Computed values

With ωB97M-V//ωB97X-D3(BJ), we obtain for the gas-phase dissociation WI2⁻ → WI⁻ + I (remark: not checked against measurements; includes a large, rough spin-orbit shift; a ground state's spin is unsure) a reaction energy for dissociation at 0 K of 3.66 eV.
With r²SCAN+rVV10 on rev-vdW-DF2 geometries, we obtain for an ordered monolayer of the thiol C4H10S (R-SH → RS* + ½ H2, R = butyl) on clean nickel (111) surface (areal density 4.81 nm⁻², 1-molecule supercell) (remark: not checked against measurements) a ΔE_rxn per molecule (vs uncoated surface + gas, negative if favourable) of -2.06 eV and a substrate workfunction (WF) before SAM deposition of 5.00 eV.
With hybrid DFT (HSE06), we obtain for La-doped monoclinic ZrO2 (P21/c) with La on 12.5% of cation sites and charge-compensating vacancies on 3.12% of O sites (relaxed lattice parameters and positions (zero stress), one Zr28La4O62 SQS, no configurational averaging) (remark: not checked against measurements) a direction-averaged optical permittivity of 4.41.
With r²SCAN+rVV10, we obtain for a freestanding (110)-oriented cubic fluorite CeO2 (Fm-3m) film 8 cation layers thick (1 H2O adsorbed on each surface per 42 Å² cell) (remark: not checked against measurements; sensitive to the arrangement of H) a Δd_7,8/d_bulk (cation layers counted from the higher-vacuum-level face) of -5.7 %.
Calculations on a free-standing (110) film of 8 cation layers cut from monoclinic (P21/c) HfO2 (with 2 H2O taken up on each face per 38 Å² cell) with one-shot HSE06 on r²SCAN+rVV10 orbitals and geometries (remark: not checked against measurements; sensitive to the arrangement of H) yield a Δ(E_vac − E_VBM) relative to the bare film (bulk VBM, mean of the two faces) of -0.46 eV.
Calculations on an O atom (neighbours Ga at 1.98 Å (which has 3 O), In at 2.17 Å (5 O), Zn at 2.17 Å (3 O), In at 2.21 Å (6 O); 2.8 Å from the defect) at an O vacancy holding one H (charge 0; as H on metal; the missing O was bonded to 3 In and 1 Zn; nearest metals Ga at 1.7 Å, In at 1.8 Å, In at 2.3 Å, Zn at 2.9 Å and In at 3.6 Å) in amorphous In-Ga-Zn-O (In:Ga:Zn = 2:1:1) with HSE06 on r²SCAN geometries (remark: not checked against measurements; a learned potential made the glass; this form is never the stable one in HSE06) yield a one-third of the trace of the ¹⁷O hyperfine tensor of -80.0 MHz, a smallest-magnitude principal value of the ¹⁷O hyperfine tensor of -68.0 MHz, a ¹⁷O hyperfine principal value (intermediate in magnitude) of -68.0 MHz and a ¹⁷O hyperfine coupling Azz (largest-magnitude principal value) of -103 MHz.
With rev-vdW-DF2//r²SCAN+rVV10, we obtain for the reaction SiCl2(g) + H* → SiHCl2* (insertion in a surface bond) at a surface Sn atom next to Ge on H-covered Ge(001)-2×1 (2.56 nm² cell) (remark: not checked against measurements) a surface reaction barrier from the adsorbed reactant, E_act of 0.54 eV, a TS energy vs. separated reactants of -0.18 eV and a reverse reaction barrier of 1.72 eV.
Calculations on the Frank partial of interstitial type in GaSb (F-43m) (Burgers vector 1/3⟨111⟩, line along ⟨110⟩, fault plane (111), lowest core structure found, dipole array with cores 22 Å apart) with DFT (r2SCAN) (remark: not checked against measurements; the cell has little or no gap, so it may not be converged) yield a d_min(Ga-Sb) at the Sb core of 2.56 angstrom, a maximum Ga–Sb bond length at the Sb core of 3.18 angstrom, a d_min(Sb-Sb) at the Sb core of 2.90 angstrom and a d_max(Sb–Sb) at the Sb core of 2.99 angstrom.